Simulation summary

trigonal WSnCaO6 in P312; r2SCAN meta-GGA; volumetric mass density 6.061 g/cm^3; average distance from each atom to its closest neighbor 1.996 Å; cell length a 5.293 Å; lattice parameter c 4.952 Å; Ca-site bond length averaged over the 6 nearest neighbours 2.410 Å
Ca2BiTaO6 in R-3; HSE06 hybrid DFT; theoretical bandgap energy 3.44 eV
CaCu2O4 in I41/a, on the lattice of SrCu2O4; r2SCAN meta-GGA; theoretical direct gap Eg,dir 0.831 eV
orthorhombic Al3GaN3As in Amm2; DFT (PBEsol); DOS near EF (about ±0.2 eV) 0.102 states/eV per atom